First-principles data

RbVTeO6 [P1]
functional: r2SCAN
static εr: 38.8

double perovskite Ba2SmTaO6 [I4/m, no. 87]
functional: r2SCAN
static εr: 38.3
experiment: Ba2SmTaO6 (phase not stated): static permittivity 38 (ceramic, microwave frequency)

α-ZrNI [Pmmn]
functional: r2SCAN+D4
static εr: 15.5

tetragonal SrTh2N2F4 [I4/mmm, no. 139]
functional: r2SCAN+rVV10
static εr: 14.4

orthorhombic Be(N3)Cl [Pmma, no. 51]
functional: r2SCAN+rVV10
static εr: 4.9

rhombohedral CdGaSbS [R3m, no. 160]
functional: r2SCAN+rVV10
static εr: 12.2

orthorhombic SnO [Pmc2_1, no. 26]
functional: r2SCAN+rVV10
static εr: 13.5
experiment: SnO (tP4, P4/nmm): static permittivity 9.72

PaPS [P21/c]
functional: r2SCAN+rVV10
static εr: 33.9